Computed values

Within GGA-PBEsol, LiPOS (P3m1) (lattice fixed to that of LiVOS) is found to have a mean distance to the closest neighbouring atom of 2.119 angstrom and a mean distance between the phosphorus site and the 7 closest atoms of 2.227 angstrom. AlGa6P7 (R3m) (uniaxial strain ∥ [11-20]: +3%, transverse dimensions constant) was studied in GGA-PBE, where its mean distance to the closest neighbouring atom equals 2.394 angstrom, its smallest first-neighbour distance of aluminum equals 2.391 angstrom and its longest center-to-vertex distance in the Al coordination polyhedron equals 2.416 angstrom. Within r²SCAN, a two-dimensional structure of ReVS4 (in-plane εxx = εyy = -2%) is found to have a mean distance to the closest neighbouring atom of 2.331 angstrom, a height difference Δz between the highest and lowest atoms of 3.078 angstrom, a smallest first-neighbour distance of vanadium of 2.322 angstrom and a longest center-to-vertex distance in the V coordination polyhedron of 2.331 angstrom. A sheet of GeBi2Te4 was studied in GGA-PBEsol, where its mean distance to the closest neighbouring atom equals 3.007 angstrom, its height difference Δz between the highest and lowest atoms equals 10.94 angstrom, its unit cell dimension a equals 4.294 angstrom and its mean distance between the germanium site and the 6 closest atoms equals 2.973 angstrom.